Computed values

According to r2SCAN meta-GGA, a (111) slab of SrTi2O5 (Pbam) has an ionization energy of 5.72 eV.
According to r2SCAN meta-GGA, a (110) slab of FeN (F-43m) has an ionization energy of 4.37 eV.
According to r2SCAN meta-GGA, the (10-1) surface of Sr3Pb2SnTe6 (C2/m) has an ionization energy of 4.54 eV.
At the r2SCAN meta-GGA level, a (001) slab of BeRh2O4 (Pnma) shows an ionization energy of 5.67 eV.
At the r²SCAN+rVV10 level, a (100) slab of LaNbO4 (P21/c) shows an ionization energy of 6.49 eV.
At the r²SCAN+rVV10 level, a (001) slab of MoB2O6 (P21) shows an ionization energy of 9.35 eV.
At the r²SCAN+rVV10 level, the (0001) surface of InNbO3 (R-3) shows an ionization energy of 4.39 eV.
At the r2SCAN meta-GGA level, a (101) slab of BaCuSeCl (P4/nmm) shows an ionization energy of 4.18 eV.